{"compound": "hydroxylated alpha-phase Al2O3 (0001) with 15.3 × 10¹⁴ bridging OH groups per cm²", "system": "C atom (in a molecule with no bond to the surface; bonded to 3 H and N; one of 6 alike) of intact adsorbed ZrCp(NMe2)3, coverage = 0.73/nm2", "method": "HSE06 ΔSCF on r2SCAN+rVV10 geometries", "remark": "not checked against measurements", "core-level C 1s binding-energy shift (relative to C bonded to 3 H and N in gaseous ZrCp(NMe2)3) [eV]": -1.23}
{"compound": "OH-terminated α-quartz SiO2(0001) with 9.7 OH nm⁻² as geminal silanols", "system": "C atom (in C12H33HfN4; bonded to 3 H and N; 2.3 Å above the adsorbate-free surface's top heavy atom; one of 2 alike) of reacted Hf(NEtMe)4 (turned into C12H33HfN4 (with H from the slab, on O)), coverage = 0.70/nm2", "method": "HSE06 ΔSCF on r2SCAN+rVV10 geometries", "remark": "not checked against measurements; other products may be lower", "core-level C 1s binding-energy shift (relative to C bonded to 3 H and N in gaseous Hf(NEtMe)4, a mean over 4 such atoms) [eV]": 0.04}